Computed values

Q: What does RPBE give for O at the Ru/TiN coincidence phase boundary, (0001) plane of Ru against the N-terminated (111) plane of TiN (1.01 nm² of interface per solute atom, surface cell ratio 16:13, relative rotation 13.9°, residual TiN strain 0.3% / 0.3%) (remark: not checked against measurements; an idealized interface, with no sites tried inside the TiN)?
A: The segregation energy from an interstitial site in bulk Ru (negative if bound) (most stable site) is -2.03 eV.

Task: estimate the r2SCAN+rVV10 on r2SCAN geometries result for an Al atom dissolved interstitially in amorphous MgAl2O4 (defect charge +1, E_F at mid-gap, mean over cells (lowest-energy site in each)) (remark: not checked against measurements; a learned potential made the glass).
Answer: solution energy (against bulk Al) 0.64 eV and solution energy (against a free Al atom) -3.10 eV

Task: estimate the optB88-vdW on rev-vdW-DF2 geometries result for an ordered monolayer of the amine C10H6F17N (R-NH2 → RNH2*, R = 1H,1H,2H,2H-perfluorodecyl) on bare (111)-oriented Cu2O surface (1-molecule cell, 3.23 molecules/nm²) (remark: not checked against measurements; a non-stoichiometric surface may be more stable; includes a rearrangement of the surface).
Answer: reaction energy per molecule (from the uncoated surface and the gas, negative if favourable) -2.86 eV

Task: estimate the CCSD(T)//ωB97X-D3(BJ) result for the vapor-phase elimination of atomic F from SnFBr2 to give SnBr2 (remark: not checked against measurements).
Answer: bond dissociation energy at 0 K 2.97 eV

Task: estimate the ωB97M-V//ωB97X-D3(BJ) result for the gas-phase reaction YI2⁻ → YI⁻ + I (remark: not checked against measurements; includes a large, rough spin-orbit shift).
Answer: dissociation energy at 0 K 4.50 eV

Task: estimate the optB88-vdW//rev-vdW-DF2 result for the elementary step cyclo[CH(SiCl)CHCHCHCH]* → C5H5* + SiCl* on hexagonal MoSi2(10-11) (Si termination) (remark: not checked against measurements).
Answer: reaction energy (each species adsorbed separately) 0.42 eV

Q: What does DFT (PBEsol) give for the band of the rock of SiH2 bonded to C and Ge (mixed with the rock of CH3 bonded to Si; one mode per cell) at the reacting site after the step SiH3CH3(g) → SiH2CH3* + H* (at two bonded surface atoms (bare Ge and bare Ge)) on otherwise H-covered Ge(110) (1.4 nm² cell) (remark: not checked against measurements; the product may have lower forms)?
A: The infrared intensity (per cell, field normal to the surface) is 0.1 km/mol.

Task: estimate the optB88-vdW//rev-vdW-DF2 result for the reaction Me-amd* + N2H4* → HMe-amd* + NH2NH* on Ru(10-11) (HMe-amd: N,N'-dimethylacetamidine, Me-amd: N,N'-dimethylacetamidinate) (remark: the same calculation in rev-vdW-DF2 missed its lab check).
Answer: activation barrier from the separately adsorbed reactants 0.69 eV

Q: What does BEEF-vdW on rescaled rev-vdW-DF2 geometries give for Ni substituting for one Co atom at a depth of 0.7 Å in Si-terminated CoSi2(111) (remark: the same calculation in rev-vdW-DF2 missed its lab check on pure metals; the thin clean slab is slightly more stable with its upper planes slid)?
A: The substitution energy (Ni taken from ferromagnetic solid Ni, Co returned to ferromagnetic solid Co) is -0.12 eV and the segregation energy (from the like site 3.8 Å deep, negative if this site is favored) is -0.15 eV.

Q: What does transition-state theory on ωB97M-V//r2SCAN+rVV10 give for the reaction O-H* + SiHCl3 → O-SiCl3* + H2 on amorphous Al2O3 with 7.2 OH/nm² (cell footprint 1.11 nm², gas pressure set to 10 Pa) (remark: r2SCAN+rVV10 missed its lab check on sticking probabilities; a higher saddle may lie on the way; includes a surface proton's move; one patch of a glass that a learned potential made; other bonds change too; the slab has a lower form; with estimated vibrations)?
A: The log10 of the net rate per site in s⁻¹, ignoring competing reactions (150 °C) is 1.7, the log10 of the net rate per site in s⁻¹, ignoring competing reactions (250 °C) is 1.2, the log10 of the net rate per site in s⁻¹, ignoring competing reactions (350 °C) is 1.0 and the log10 of the net rate per site in s⁻¹, ignoring competing reactions (450 °C) is 0.8.

Task: estimate the rev-vdW-DF2 result for CCHCH(O)CHC* on Ir(111).
Answer: shortest bond from adsorbate C to surface Ir 2.01 Å, shortest bond from adsorbate O to surface Ir 2.04 Å, longest C-C bond length within the adsorbate 1.53 Å, longest C-H bond length within the adsorbate 1.11 Å and C-O bond length within the adsorbate 1.44 Å

Q: What does LAK + Landauer transport give for Si solutes at the symmetric Σ3 (111)[1-10] tilt boundary in bcc Mo (on Mo sites, solute coverage 2.91 atoms/nm²) (remark: the same calculation in r2SCAN missed its lab check on pure metals' clean boundaries)?
A: The specific resistance added to the clean boundary's is 0.244 fΩ m², the specific resistance is 1.05 fΩ m², the mean electron reflection probability is 54.9 % and the Landauer conductance per area is 0.5242 ×10¹⁵ S/m².

Q: What does r2SCAN+rVV10 give for the etch step (*N)2(*NH)SiF + HF(g) → (*N)2SiF2···*NH2 (HF adding across the Si-N back bond (to *NH); biaxially strained by -4%) on NH2/NH-terminated β-Si3N4(0001) (6.0 NH2/nm², 6.0 NH/nm²) (1.38 nm² slab model) (remark: this method missed its lab check on barriers; a lower path may exist)?
A: The activation barrier (from the adsorbed state) is 1.35 eV, the transition-state energy (relative to the separated reactants) is 0.83 eV and the reverse barrier is 0.61 eV.

Q: What does DD-PBE0 give for a-In-Ga-Zn-O (In:Ga:Zn = 1:2:1) containing an O_i defect (at a site where it rests at charge 0 as a peroxide ion, with O bonded to In at 2.14 Å, In at 2.20 Å, and O bonded to Zn at 2.01 Å, Zn at 2.21 Å, In at 2.25 Å, Fermi level at the conduction band minimum, against ½O2) (remark: a learned potential made the glass; not checked against measurements, and a related check on crystals missed; a single hole may be bound too weakly; one site in one model)?
A: The formation energy (charge -1) is 0.01 eV.

Task: estimate the r2SCAN meta-GGA result for polar orthorhombic (Pca21) ZrO2 with Y on 6.25% of the cation sites, Sc on 6.25% of the cation sites and compensating vacancies on 3.12% of the O sites (stress-free, one quasi-random Zr28Y2Sc2O62 cell) (remark: a more distorted form of the stress-free polar phase is lower).
Answer: mean static permittivity (at fixed strain) 27.0, static permittivity along the long axis a (at fixed strain) 21.8, static permittivity along b (at fixed strain) 26.5 and static permittivity along the polar axis c (at fixed strain) 32.7

Q: What does HSE06 on r2SCAN+rVV10 geometries give for Hf0.5Zr0.5O2 (polar orthorhombic, No. 29) doped with La and Ta on 6.25% and 6.25% of the cation sites respectively (relaxed lattice parameters and positions (zero stress), one Hf14Zr14La2Ta2O64 SQS, no configurational averaging) (remark: not checked against measurements)?
A: The theoretical band gap (counting any defect levels) is 5.26 eV.

Q: What does scalar-relativistic r2SCAN give for the Nb + Ru system (two neutral atoms in free space) (different orbitals for different spins, lowest state found)?
A: The net number of unpaired spins (0.3 Å apart) is 3, the net number of unpaired spins (0.35 Å apart) is 1, the net number of unpaired spins (0.45 Å apart) is 3, the net number of unpaired spins (0.5 Å apart) is 3, the net number of unpaired spins (0.6 Å apart) is 3 and the net number of unpaired spins (0.7 Å apart) is 3.

Q: What does r2SCAN with semicore states give for the 14 Zn atoms in non-crystalline In–Ga–Zn oxide with [In]:[Ga]:[Zn] = 2:2:1 (no defects, quench #4) (remark: such values missed their lab check; a learned potential made the glass)?
A: The mean size of the quadrupole coupling C_Q of ⁶⁷Zn (over all) is 18.4 MHz, the mean size of the quadrupole coupling C_Q of ⁶⁷Zn (over the 8 bonded to 4 O) is 18.6 MHz and the mean size of the quadrupole coupling C_Q of ⁶⁷Zn (over the 6 bonded to 5 O) is 18.2 MHz.

Q: What does r2SCAN+rVV10//rev-vdW-DF2 give for CHOH* dissociation to COH* and H* on the Mo/N termination of β-Mo2N(001) (remark: the same calculation in rev-vdW-DF2 missed its lab check; the program warned about an electronic state; only an estimate, as no saddle converged)?
A: The activation barrier from the adsorbed reactant is 0.36 eV.

Q: What does r2SCAN-D4//ωB97X-D3(BJ) give for the gas-phase dissociative ionization e⁻ + Al(allyl)Me2 → Al(allyl)Me + CH3⁺ + 2 e⁻ (remark: not checked against measurements)?
A: The thermochemical threshold energy at 0 K is 13.17 eV.

Q: What does transition-state theory on ωB97M-V//r2SCAN+rVV10 give for the reaction SiMe2(NMe2)2 → SiMe2(NMe2)* + NMe2* (SiMe2(NMe2)2 = bis(dimethylamino)dimethylsilane) on hydroxylated m-ZrO2(-111) with 4.5 × 10¹⁴ bridging OH/cm² (cell footprint 1.33 nm², gas pressure set to 10 Pa) (remark: r2SCAN+rVV10 missed its lab check on sticking probabilities; a lower path may exist; includes a rearrangement of the surface; with estimated vibrations)?
A: The log10 of the rate constant of the reaction from the adsorbed state in s⁻¹ (250 °C) is -3.7.

Q: What does r2SCAN+rVV10 give for a near-interface Ge dangling bond with two Si and one Ge back-bonds at SiO2 on strain-relaxed Si0.5Ge0.5(001) (0.9 Å into the Si0.5Ge0.5 from interface 1, total charge 0, reaction: Ge• + H2O → Ge-OH + H) (remark: one path at one site in one model; the released atom ends up bonded, not free; not checked against measurements)?
A: The energy of the initial state relative to the neutral dangling bond alone and H2O in the gas is -0.35 eV and the energy of the transition state relative to the neutral dangling bond alone and H2O in the gas is 0.58 eV.

Q: What does transition-state theory on HSE06-D3(BJ)//r2SCAN+rVV10 give for the ligand transfer F* + NbCl5 → Cl* + NbFCl4, which hands Cl to a top Hf atom (originally bonded to 5 F and 3 O) on fluorinated m-HfO2(-111) with 18.3 F/nm² (A = 1.31 nm² per surface cell) (remark: r2SCAN+rVV10 missed its lab check on barriers; a higher saddle may lie on the way; the products lie above the transition state; the starting site has a lower form; the surface is metastable, as it has a lower form)?
A: The log10 of the rate of crossing the barrier in s⁻¹ (from the gas at 1 Torr, per free site, 150 °C) is 0.9, the log10 of the rate of crossing the barrier in s⁻¹ (from the gas at 1 Torr, per free site, 250 °C) is 0.6, the log10 of the rate of crossing the barrier in s⁻¹ (from the gas at 1 Torr, per free site, 350 °C) is 0.4, the log10 of the rate constant of crossing the barrier in s⁻¹ (from the adsorbed state, 150 °C) is 3.4, the log10 of the rate constant of crossing the barrier in s⁻¹ (from the adsorbed state, 250 °C) is 5.1 and the log10 of the rate constant of crossing the barrier in s⁻¹ (from the adsorbed state, 350 °C) is 6.2.

Task: estimate the r2SCAN + T-matrix and Boltzmann transport result for boron incorporated on the gallium sublattice (B_{Ga}) in zinc-blende gallium monophosphide (F-43m, cubic) (defect conc. 1E20/cm³, charge 0) (remark: this method missed its lab check).
Answer: lattice thermal conductivity at 200 K 86.9 W/(m K), lattice thermal conductivity at 400 K 47.1 W/(m K) and lattice thermal conductivity at 600 K 32.0 W/(m K)

Q: What does HSE06-D3(BJ)//r2SCAN+rVV10 with a CCSD(T) cluster correction give for the reaction Cl* + H* → HCl(g) (recombinative desorption) at two bonded surface atoms (Si-Cl and Ge-H) on Si(110) surface with all other surface sites capped by H (lateral cell area of 1.25 nm²) (remark: r2SCAN+rVV10 missed its lab check on barriers)?
A: The activation barrier is 2.57 eV, the reverse barrier (from the adsorbed products) is 0.14 eV and the overall barrier (largest rise from any state to a later one, desorption included) is 2.69 eV.

Task: estimate the r2SCAN meta-GGA result for Sb-doped 4H-SiC (P6₃mc, 0.781% of Si sites substituted, 3.8×10²⁰ cm⁻³) (periodic array of neutral dopants, site beside 4 C (hexagonal), at the undoped r2SCAN lattice, site symmetry 3m) (remark: not checked against measurements; another form is close in energy, and other methods may prefer it).
Answer: change from spin-orbit coupling in the Fermi level's depth in the band (undoped host with as many electrons in rigid bands) 0.000 eV

Q: What does r2SCAN+rVV10 give for an O atom (in C2F3O2; bonded to C, and to Si of the surface) of the adsorbed product of the step OH* + CF3COOH → O2CCF3* + H2O on amorphous SiO2 with 4.1 OH groups/nm² (adsorption density 0.69 nm⁻²) (remark: one small patch, and a learned potential made the glass; the surface is metastable, as it has a lower form; the product may have lower forms)?
A: The bond length O-C is 1.32 Å, the bond length O-Si (to the surface) is 1.67 Å and the height above the adsorbate-free surface's top heavy atom is -0.5 Å.

Task: estimate the r2SCAN+rVV10 on rescaled rev-vdW-DF2 geometries result for Ta substituting for one Al atom at a depth of 2.1 Å in Al/Ni-terminated NiAl(110) (remark: the same calculation in rev-vdW-DF2 missed its lab check on pure metals).
Answer: substitution energy (Ta taken from solid Ta, Al returned to solid Al) 1.13 eV and segregation energy (from the like site 4.2 Å deep, negative if this site is favored) -0.34 eV

Q: What does r2SCAN-D4//ωB97X-D3(BJ) give for ion-pair production in the gas phase (e + CuCl(NH2) → Cu(NH2)⁺ + Cl⁻ + e) (remark: not checked against measurements; the double hybrid and the other functionals disagree)?
A: The thermochemical threshold energy at 0 K is 8.35 eV.

Q: What does r2SCAN-D4//ωB97X-D3(BJ) give for the gas-phase dissociative electron attachment e⁻ + tmeda → (CH3)2NCH2CH2N(CH2)CH3⁻ + H (parent molecule: tetramethylethylenediamine) (remark: not checked against measurements)?
A: The thermochemical threshold energy at 0 K is 3.92 eV.

Task: estimate the r2SCAN+rVV10 result for Hf0.5Zr0.5O2 in the tetragonal P42/nmc structure with Nd replacing 18.8% of the cations, charge-balanced by vacancies on 4.69% of the O sites (relaxed lattice parameters and positions (zero stress), one Hf13Zr13Nd6O61 SQS, no configurational averaging) (remark: the tetragonal cell is distorted, and is tetragonal only on average; nearer to cubic than to tetragonal).
Answer: density 8.008 g/cm³

Q: What does HSE06 hybrid DFT give for titanium incorporated on the tungsten sublattice (Ti_{W}) in 2H-tungsten(IV) sulfide (using elemental reference phases for the atomic chemical potentials) (remark: a hybrid suits this metal reservoir poorly; not checked against measurements)?
A: The formation energy with Fermi level in mid gap is -1.26 eV, the most stable charge with Fermi level in mid gap is -1 e, the formation energy with Fermi level at valence band top (charge 0) is -0.70 eV, the formation energy with Fermi level at valence band top (charge -1) is -0.46 eV and the formation energy with Fermi level at valence band top (charge -2) is 0.35 eV.